With r2SCAN+SOC, we obtain for InPdPtSc in F-43m, cubic a density of states within about 0.2 eV of the Fermi level of 0.455 states/eV per atom and a mean Fermi velocity of 6.746 10⁵ m/s. With DFT (PBEsol), we obtain for the (110) surface of AuAg8 in I4/mmm (6.1 Å film) (remark: doubtful: the k-mesh, or the interpolation on it, may be too coarse) a density of states within about 0.2 eV of the Fermi level of 0.330 states/eV per atom. With hybrid DFT (HSE06), we obtain for the (100) surface of Zn2In3 in P4/mbm (10.8 Å film) (remark: doubtful) a density of states within about 0.2 eV of the Fermi level of 0.414 states/eV per atom. Calculations on Ti2NbSn in Ama2 with N12 yield a density of states within about 0.2 eV of the Fermi level of 1.626 states/eV per atom. With r2SCAN+D3(BJ)-ATM+SOC, we obtain for the (101) face of Ir2BaAs2 in I4/mmm, tetragonal (15.4 Å thick film) a density of states within about 0.2 eV of the Fermi level of 0.380 states/eV per atom. With DFT (PBEsol), we obtain for the (100) face of W3Zr3N4 in C2, monoclinic (3.9 Å thick film) a density of states within about 0.2 eV of the Fermi level of 0.569 states/eV per atom. Calculations on the (100) face of ZnNi8Co2 in C2/m, monoclinic (6.1 Å thick film) with DFT (r2SCAN) yield a density of states within about 0.2 eV of the Fermi level of 0.959 states/eV per atom, a spin polarisation near the Fermi level of -71.85 % and a largest spin moment on one atom of 2.195 μB. Calculations on the (110) surface of ScCoCuIn in F-43m (6.6 Å film) with DFT (r2SCAN) yield a density of states within about 0.2 eV of the Fermi level of 0.425 states/eV per atom, a spin polarisation near the Fermi level of -5.82 % and a largest spin moment on one atom of 1.491 μB. With rev-vdW-DF2, we obtain for a 2D slab of CoFePI in Pmm2, orthorhombic (1L) a density of states within about 0.2 eV of the Fermi level of 0.615 states/eV per atom. Calculations on a (311) slab of Al3Yb (roughly 8 Å in thickness, outermost Al sites occupied by Pb) with DFT (r2SCAN) yield a density of states within about 0.2 eV of the Fermi level of 1.015 states/eV per atom. With WC, we obtain for the (010) surface of TaIr5 in Cmmm (5.8 Å film) a density of states within about 0.2 eV of the Fermi level of 0.949 states/eV per atom. Calculations on the (11-20) face of Mo2WTaP4 in P3m1, trigonal (8.1 Å thick film) with r2SCAN+SOC yield a density of states within about 0.2 eV of the Fermi level of 0.733 states/eV per atom. With DFT (r2SCAN), we obtain for the (110) face of Ru5TiSi4 in P4/mmm, tetragonal (6.2 Å thick film) a density of states within about 0.2 eV of the Fermi level of 0.558 states/eV per atom. With hybrid DFT (HSE06), we obtain for a (10-10) film of Ba2LaAg6 (about 7 Å thick ({11-20} on the underlying hexagonal axes), with Cd for the outermost Ag) (remark: doubtful) a density of states within about 0.2 eV of the Fermi level of 0.751 states/eV per atom. Calculations on a (111) slab of Rh3Ta (film thickness ~11 Å) with DFT (r2SCAN) yield a density of states within about 0.2 eV of the Fermi level of 0.787 states/eV per atom. Calculations on the (100) face of AlMo in P4/nmm, tetragonal (6.4 Å thick film) with DFT (PBEsol) yield a density of states within about 0.2 eV of the Fermi level of 0.879 states/eV per atom. Calculations on NiRhLaSi2 in I-4m2, tetragonal with mTASK yield a density of states within about 0.2 eV of the Fermi level of 0.778 states/eV per atom. Calculations on the (010) surface of Mg2HfZr3N6 in C2/m (14.3 Å film) with vdW-DF3-opt2 yield a density of states within about 0.2 eV of the Fermi level of 0.332 states/eV per atom. Calculations on Cu7Ag3 in P4/mmm, tetragonal with DFT (LDA) yield a density of states within about 0.2 eV of the Fermi level of 0.310 states/eV per atom. With DFT (PBEsol), we obtain for the (10-10) face of CoIr5 in P-62m, hexagonal (16.1 Å thick film) (remark: not the ground state) a density of states within about 0.2 eV of the Fermi level of 1.284 states/eV per atom, a spin polarisation near the Fermi level of -1.95 % and a largest spin moment on one atom of 1.523 μB. With DFT (r2SCAN), we obtain for the (100) face of Ni2MoSi2 in P4/mbm, tetragonal (16.8 Å thick film) a density of states within about 0.2 eV of the Fermi level of 0.372 states/eV per atom. With DFT (r2SCAN), we obtain for the (110) face of Ni2RhSc3 in P4/mmm, tetragonal (4.4 Å thick film) (remark: doubtful) a density of states within about 0.2 eV of the Fermi level of 0.680 states/eV per atom. With hybrid DFT (HSE06), we obtain for the (11-20) face of InAuZr in P63/mmc, hexagonal (9.6 Å thick film) a density of states within about 0.2 eV of the Fermi level of 0.410 states/eV per atom. Calculations on Sr2Ga2Ge in C2/m with hybrid DFT (HSE06) yield a density of states within about 0.2 eV of the Fermi level of 0.246 states/eV per atom. Calculations on Al2Ni2Y in I4/mmm, tetragonal with HSE12s+SOC yield a density of states within about 0.2 eV of the Fermi level of 0.514 states/eV per atom. With SOGGA, we obtain for the (101) face of In5TiSc4 in P4/mmm, tetragonal (9.3 Å thick film) a density of states within about 0.2 eV of the Fermi level of 0.943 states/eV per atom, a spin polarisation near the Fermi level of 12.59 % and a largest spin moment on one atom of 0.388 μB. With DFT (r2SCAN), we obtain for the (110) surface of ZrTiPd2 in P4/mmm (10.8 Å film) a density of states within about 0.2 eV of the Fermi level of 0.953 states/eV per atom. Calculations on the (010) surface of V2Se3 in P21/m (11.4 Å film) with DFT (PBEsol) yield a density of states within about 0.2 eV of the Fermi level of 0.706 states/eV per atom. Calculations on the (10-10) face of GaMn3 in P63/mmc, hexagonal (13.2 Å thick film) with hybrid DFT (HSE06) (remark: not the ground state) yield a density of states within about 0.2 eV of the Fermi level of 0.356 states/eV per atom, a spin polarisation near the Fermi level of -33.80 % and a largest spin moment on one atom of 3.964 μB. With DFT (PBEsol), we obtain for Ag8P in I4/mmm, tetragonal a density of states within about 0.2 eV of the Fermi level of 0.274 states/eV per atom, a shear modulus (Hill average) of 28.38 GPa, a Young's modulus (Hill average) of 78.87 GPa, an elastic constant C11 of 172.0 GPa, an elastic constant C12 of 80.71 GPa and an elastic constant C13 of 107.0 GPa. With AM05, we obtain for the (100) face of Ni2PtFe6 in C2/m, monoclinic (10.5 Å thick film) a density of states within about 0.2 eV of the Fermi level of 0.927 states/eV per atom, a spin polarisation near the Fermi level of -58.29 % and a largest spin moment on one atom of 3.160 μB. Calculations on AgInSe2 in R-3m with OFR2 yield a density of states within about 0.2 eV of the Fermi level of 0.289 states/eV per atom and a mean Fermi velocity of 3.728 10⁵ m/s.